Simulation summary

At the r²SCAN level, Zn7Ga3 in C2/m shows an imaginary dielectric function ε2 (interband only) at 0.5 eV of 85, an imaginary dielectric function ε2 (interband only) at 0.75 eV of 43, an imaginary dielectric function ε2 (interband only) at 1 eV of 30, an imaginary dielectric function ε2 (interband only) at 1.25 eV of 27, an imaginary dielectric function ε2 (interband only) at 1.5 eV of 28 and an imaginary dielectric function ε2 (interband only) at 2 eV of 39.
At the r²SCAN level, MnPd2Cu in P4/mmm shows an imaginary dielectric function ε2 (interband only) at 3 eV of 12 and an imaginary dielectric function ε2 (interband only) at 5 eV of 5.8.
At the r²SCAN level, V2Ru3Pt3 in Pmmm shows an imaginary dielectric function ε2 (interband only) at 0.5 eV of 71, an imaginary dielectric function ε2 (interband only) at 0.75 eV of 73, an imaginary dielectric function ε2 (interband only) at 1 eV of 71, an imaginary dielectric function ε2 (interband only) at 1.25 eV of 67, an imaginary dielectric function ε2 (interband only) at 1.5 eV of 63 and an imaginary dielectric function ε2 (interband only) at 2 eV of 50.
At the r²SCAN level, ScPd5Ag2 in I4/mmm shows an imaginary dielectric function ε2 (interband only) at 3 eV of 13 and an imaginary dielectric function ε2 (interband only) at 5 eV of 5.8.
At the r²SCAN level, SrCa3GeSi3 in Pmm2 shows an imaginary dielectric function ε2 (interband only) at 3 eV of 12 and an imaginary dielectric function ε2 (interband only) at 5 eV of 7.0.
According to r²SCAN, Ti3Ni5 in P4/mmm has an imaginary dielectric function ε2 (interband only) at 3 eV of 31 and an imaginary dielectric function ε2 (interband only) at 5 eV of 10.
At the r²SCAN level, AuAlSn in P4/nmm shows an imaginary dielectric function ε2 (interband only) at 3 eV of 15 and an imaginary dielectric function ε2 (interband only) at 5 eV of 4.6.
According to r²SCAN, Y2ScCu4Ge2Si2 in Immm has an imaginary dielectric function ε2 (interband only) at 0.5 eV of 40, an imaginary dielectric function ε2 (interband only) at 0.75 eV of 20, an imaginary dielectric function ε2 (interband only) at 1 eV of 16, an imaginary dielectric function ε2 (interband only) at 1.25 eV of 15, an imaginary dielectric function ε2 (interband only) at 1.5 eV of 17 and an imaginary dielectric function ε2 (interband only) at 2 eV of 20.
According to r²SCAN, CaLaPtCu in Amm2 has an imaginary dielectric function ε2 (interband only) at 3 eV of 11 and an imaginary dielectric function ε2 (interband only) at 5 eV of 6.1.
At the r²SCAN level, HfPd6Zn5 in Cmmm shows an imaginary dielectric function ε2 (interband only) at 3 eV of 15 and an imaginary dielectric function ε2 (interband only) at 5 eV of 7.4.
According to r²SCAN, Pt6GaSn in I-42m has an imaginary dielectric function ε2 (interband only) at 0.5 eV of 13, an imaginary dielectric function ε2 (interband only) at 0.75 eV of 21, an imaginary dielectric function ε2 (interband only) at 1 eV of 26, an imaginary dielectric function ε2 (interband only) at 1.25 eV of 29, an imaginary dielectric function ε2 (interband only) at 1.5 eV of 33 and an imaginary dielectric function ε2 (interband only) at 2 eV of 45.
According to r²SCAN, BaLa3Au4 in Pm has an imaginary dielectric function ε2 (interband only) at 0.5 eV of 66, an imaginary dielectric function ε2 (interband only) at 0.75 eV of 45, an imaginary dielectric function ε2 (interband only) at 1 eV of 39, an imaginary dielectric function ε2 (interband only) at 1.25 eV of 30, an imaginary dielectric function ε2 (interband only) at 1.5 eV of 21 and an imaginary dielectric function ε2 (interband only) at 2 eV of 11.
According to r²SCAN, VW7 in P4/mmm has an imaginary dielectric function ε2 (interband only) at 3 eV of 20 and an imaginary dielectric function ε2 (interband only) at 5 eV of 24.
According to r²SCAN, CrCoPt2 in I4/mmm has an imaginary dielectric function ε2 (interband only) at 3 eV of 16 and an imaginary dielectric function ε2 (interband only) at 5 eV of 7.5.
At the r²SCAN level, Rh2InSn2 in Pmmn shows an imaginary dielectric function ε2 (interband only) at 3 eV of 11 and an imaginary dielectric function ε2 (interband only) at 5 eV of 12.
According to r²SCAN, CaAg3In3 in Pmmn has an imaginary dielectric function ε2 (interband only) at 3 eV of 8.8 and an imaginary dielectric function ε2 (interband only) at 5 eV of 3.2.